DFT results

| formula | symmetry | case | functional | remark | result |
|---|---|---|---|---|---|
| TiNbAl6 | C2/m | (010) surface, 5.8 Å film | r2SCAN meta-GGA | doubtful: it includes the strain energy of another functional's geometry | E_surf 2.06 J m-2 |
| Nb2WCN2 | Amm2 | - | r2SCAN meta-GGA | - | density of states within about 0.2 eV of the Fermi energy 0.153 states/eV per atom |
| BPS4 | I-4 | (100) surface, 13.2 Å film | DFT (PBEsol) | - | electron affinity (EA) 3.42 eV |
| cubic zirconium(III) nitride | - | neutral V_N defect, 32-atom supercell | DFT (PBE) | - | average outward relaxation of the first-neighbor shell around the defect 0.046 Å; largest displacement magnitude among host-lattice atoms 0.046 Å |